Simulation summary

At the GW (G₀W₀@PBE) level, zinc-blende AlP in #216 (+1.6% equibiaxial strain in (111), other strain components zero) shows a theoretical band gap of 2.3 eV. Experiment gives unstrained AlP (F-43m) a band gap of 2.5 eV (300 K).

According to r2SCAN+rVV10, ordered AlTe0.25Se0.5S0.25 in #156 has a V/N of 26 A^3/atom.

According to PET-OMat-S (machine-learned potential), InBAlAs3 in Cm has a modulus of rigidity (Hill average) of 41.78 GPa, a polycrystalline Young's modulus (Hill) of 104.8 GPa, a Poisson's ratio (Hill) of 0.254, a Vickers hardness predicted by an empirical model of 6.309 GPa, a polycrystalline longitudinal sound velocity of 5.121 km/s and a polycrystalline shear wave velocity of 2.941 km/s.

At the PBE+D3(BJ) level, Li6PBi in #187 shows a lowest zone-centre optic mode frequency (negative when imaginary) of 78.35 1/cm.